Calculated properties

Compound  Case  Theory  Remark  Transition level above valence band of amorphous InGaZn4O7 (+1/-1) [eV]
H interstitial near the amorphous HfO2/amorphous InGaZn4O7 interface  depth of 0.5 Å in amorphous InGaZn4O7 from interface 2, 1 O neighbor(s) in charge state +1, 2 Zn neighbor(s) in charge state -1  r2SCAN  one site in one model; one charge is only metastable; its depth differs with its charge; the same calculation in HSE06 missed its lab check  2.35
N-decorated O vacancy near the interface of amorphous Al2O3 on amorphous InGaZn4O7  0.1 Å into the a-Al2O3 from interface 1  TASK  one site in one model; the glass itself may hold the carrier; the same calculation in HSE06 missed its lab check  0.65